Simulation summary

Q: What does DFT-r2SCAN give for AgCrS<sub>2</sub> in R3m (+2% strain along [0001], no Poisson relaxation)?
A: The mean nearest-neighbor separation is 2.425 Å, the distance from chromium to the closest atom in its first coordination shell is 2.400 Å and the longest Cr–neighbour distance in the first coordination sphere is 2.453 Å.

Task: estimate the DFT-PBE result for AlB2-type LuSi<sub>2</sub> ((0001) biaxial strain, ε = +1.5%).
Answer: length of lattice vector a 4.158 Å, cell parameter along the c axis 3.742 Å, mass density 6.851 g/cc, mean nearest-neighbor separation 2.615 Å, distance from lutetium to the closest atom in its first coordination shell 3.043 Å and longest Lu–neighbour distance in the first coordination sphere 3.043 Å
As measured, unstrained LuSi2 (hexagonal, P6/mmm) has a = 3.74 Å. As measured, unstrained LuSi2 (phase not stated) has a density of 7.8 g/cm³ (X-ray).

Q: What does WC give for YIn2N3 in P-3m1?
A: The electron band mass is 0.12 m_e.

Task: estimate the SCAN result for an atomically thin sheet of ordered W<sub>0.5</sub>Mo<sub>0.5</sub>Se<sub>2</sub> (ε<sub>biax</sub> = +2% in plane).
Answer: IP 5.5 eV

Task: estimate the HSE06@PBE result for Pb2BiTaO6 in Fm-3m.
Answer: calculated energy gap 1.6 eV

Task: estimate the DFT-r2SCAN result for trigonal titanium molybdenum rhenium sulfide (TiMo2ReS8) in P3m1, #156.
Answer: mean density of states in a window of roughly ±0.4 eV centred on E<sub>F</sub> 0.254 states/eV per atom, spin polarization P close to the Fermi level 38.83 % and largest single-site spin moment (m<sub>max</sub>) 0.622 μ_B

Q: What does GFN1-xTB (tight binding) give for zinc-blende SiC?
A: The relative energy vs. the P3m1 polymorph is -18.94 meV atom⁻¹.

Q: What does DFT (LDA) give for Ni<sub>2</sub>Ge in P6<sub>3</sub>/mmc?
A: The E<sub>f</sub> is -0.3 eV atom⁻¹.
Experiment gives Ni2Ge (Pnma) a formation enthalpy of -110.1 kJ/mol.